* c-BAs, point defect Ni_i, optimal growth conditions for doping, Ni at -0.82 eV on a chemical-potential scale where the pure element is 0: r²SCAN with HSE06 band edges (remark: a lower state may be missing; not checked against measurements) formation energy with Fermi level at valence band top (charge 0) 3.49 eV, formation energy with Fermi level in mid gap 3.49 eV
* pair of neutral Te and Bi atoms in vacuum, lowest state found, E(AB) − E(A) − E(B): scalar-relativistic ωB97M-V (remark: not checked against measurements) interaction energy (0.4 Å apart) 9208.7 eV, interaction energy (0.45 Å apart) 6486.6 eV, interaction energy (0.5 Å apart) 4730.9 eV, interaction energy (0.6 Å apart) 2671.4 eV, interaction energy (0.7 Å apart) 1562.9 eV, interaction energy (0.8 Å apart) 959.3 eV
* model of the native oxide film on cobalt, wurtzite CoO(0001) with bridging OH at a surface density of 5.7 nm⁻², reaction BuPO3H2 → O2P(OH)Bu* + H* (by O-H scission; BuPO3H2 = butylphosphonic acid), 1.40 nm² periodic slab, gas held at 10 Pa: transition-state theory on rev-vdW-DF2//r²SCAN+rVV10 (remark: this method missed its lab check on sticking probabilities; an upper limit; no saddle was found; this method nearly closes the oxide's gap) log10 of the reaction probability per collision (250 °C) 0.0
* 2H-MoS2, point defect Na_Mo: DD-RSH-CAM highest stable charge 0.00 e
* F in place of O at the 180° domain wall on (100) in polar orthorhombic (Pca21) HfO2, with the tetragonal pattern reversed and the polar layers in register, charge +1, defect at (0.25, 0.75, 0.25) of the non-polar parent's cell, 3-fold O site, one defect per 51 Å² of wall: HSE06 on r²SCAN+rVV10 geometries (remark: not checked against measurements; the wall slides freely from some places; uncorrected for its images' field, which can attract the wall) binding energy to the wall (positive if they attract) 0.324 eV
* fluorinated α-Al2O3(0001), θ(F) = 15.3 nm⁻², reaction Al(TMEDA)* + 3 F* → Al vacancy + AlF3(TMEDA)(g) (TMEDA = tetramethylethylenediamine) at a top Al atom (originally bonded to 3 O and 3 F), periodic surface cell, 1.37 nm² in area: HSE06-D3(BJ)//r²SCAN+rVV10 (remark: not checked against measurements; a state may be metastable) desorption energy of the etch product 2.84 eV
* TiN(111) with a mixed O/OH termination (O:OH = 2:1) filling all sites of the next N layer, C atom (in C7H18NSi, which has no bond to the surface; bonded to 2 H and 2 C; one of 2 alike) of reacted trimethyl(pyrrolidino)silane (turned into C7H18NSi (with H from the slab, with no bond to the surface)), coverage = 1.08/nm2: RPBE ΔSCF on r²SCAN+rVV10 geometries (remark: not checked against measurements; an idealized termination; other products may be lower; the hole is probably overscreened in this small cell; a charge-transfer final state, so the main line may lie higher) core-level C 1s binding-energy shift (relative to C bonded to 2 H and 2 C in gaseous SiMe3(NC4H8), after adding the adsorbate-free surface's work function) -0.56 eV
* the gas-phase dissociative ionization e⁻ + CuCp → Cu + Cp⁺ + 2 e⁻: PBE0-D3(BJ)//ωB97X-D3(BJ) (remark: not checked against measurements) thermochemical threshold energy at 0 K 10.39 eV